Simulation summary

1. TiWO5 in Pmc21: DFT (r2SCAN) (remark: doubtful) hole effective mass (harmonic mean over directions) 1.830 m₀
2. Sn2LaKO6 in I-42m, (001) biaxial strain, ε = +1%: DFT (r2SCAN) (remark: doubtful) hole effective mass (harmonic mean over directions) 1.469 m₀
3. ZnHgMg3Te5 in R3m: DFT (r2SCAN) hole effective mass (harmonic mean over directions) 0.269 m₀
4. LaSH in P-6m2: PBEsol+SOC hole effective mass (harmonic mean over directions) 0.404 m₀
5. NbBaSbO6 in P312: MS2 hole effective mass (harmonic mean over directions) 2.298 m₀
6. Ti3PtS8 in R-3m: r2SCAN+D3(BJ) hole effective mass (harmonic mean over directions) 0.237 m₀
7. SiO2 in P6222, -1.6% uniaxial strain along [0001]: GLLB-SC (remark: doubtful) hole effective mass (harmonic mean over directions) 2.634 m₀
8. Ba5P4 in Cmce: DFT (r2SCAN) hole effective mass (harmonic mean over directions) 0.737 m₀
9. C10H10Br2N2 in P-1, at 2 GPa: HISS (remark: doubtful) hole effective mass (harmonic mean over directions) 2.352 m₀
10. MgZnSe2 in P3m1, +4.5% uniaxial strain along [0001]: vdW-DF-C09 hole effective mass (harmonic mean over directions) 0.375 m₀
11. C5H4N2O3S2 in P-1, at 1 GPa: r2SCAN+rVV10 hole effective mass (harmonic mean over directions) 1.643 m₀
12. CF3I in Cmce: DFT (LDA) hole effective mass (harmonic mean over directions) 1.808 m₀
13. 1T-Sc2CCl2 in P-3m1: LDA+U (remark: doubtful) hole effective mass (harmonic mean over directions) 0.873 m₀
14. C16F8I2 in P21/c: DFT (LDA) hole effective mass (harmonic mean over directions) 4.963 m₀
15. CsClF2 in P63/mmc: DFT (r2SCAN) (remark: doubtful) hole effective mass (harmonic mean over directions) 4.232 m₀
16. Ca2AuO2Cl in R-3m, +1% biaxial strain in the (0001) plane: DFT (PBEsol) (remark: doubtful) hole effective mass (harmonic mean over directions) 6.727 m₀
17. LiAs3O8 in C2/m, -3% biaxial strain in the (001) plane: DFT (PBEsol) (remark: doubtful) hole effective mass (harmonic mean over directions) 2.526 m₀
18. C11H15CuCl2N2O2 in P1, at 4 GPa: r2SCAN+D3(BJ) (remark: doubtful) hole effective mass (harmonic mean over directions) 3.288 m₀
19. C6F4I2 in P21/c: r2SCAN+D3(BJ)-ATM hole effective mass (harmonic mean over directions) 1.865 m₀
20. Mg5Cd2S4Se3 in R3m: mBJ hole effective mass (harmonic mean over directions) 0.639 m₀
21. hexagonal germanium(IV) oxide: hybrid DFT (HSE06) (remark: doubtful) hole effective mass (harmonic mean over directions) 3.783 m₀
22. CdSnSe2 in P3m1: DFT (r2SCAN) hole effective mass (harmonic mean over directions) 0.842 m₀
23. Ga6InP3As4 in R3m, (0001) biaxial strain, ε = +1%: DFT (PBEsol) hole effective mass (harmonic mean over directions) 0.119 m₀, E_strain 2.055 meV/atom, avg. in-plane stress (+ = tension) 1.570 GPa
24. K2CaSe2 in P-3m1, (10-10) biaxial strain, ε∥ = +1.6%, ε⊥ = 0: DFT (r2SCAN) (remark: doubtful) hole effective mass (harmonic mean over directions) 2.482 m₀
25. ZnSnPb2S4 in Pm, at 8 GPa: DFT (r2SCAN) hole effective mass (harmonic mean over directions) 0.400 m₀
26. TiK2PoO6 in Fm-3m: DFT (r2SCAN) (remark: doubtful) hole effective mass (harmonic mean over directions) 1.302 m₀
27. carbon diselenide in Pnma: r2SCAN+rVV10 hole effective mass (harmonic mean over directions) 1.084 m₀
28. Ga2SeTe2 in Imm2, +2.25% strain along [100], no Poisson relaxation: hybrid DFT (HSE06) (remark: doubtful) hole effective mass (harmonic mean over directions) 0.460 m₀
29. C31H19N3 in Cc, at 4.5 GPa: DFT (LDA) hole effective mass (harmonic mean over directions) 2.317 m₀
30. ScAgS2 in P3m1: OFR2 hole effective mass (harmonic mean over directions) 0.472 m₀
31. SnPbSr4S6 in C2/m: DFT (r2SCAN) (remark: doubtful) hole effective mass (harmonic mean over directions) 0.448 m₀
32. BiTlF6 in R-3: DFT (PBEsol) hole effective mass (harmonic mean over directions) 2.952 m₀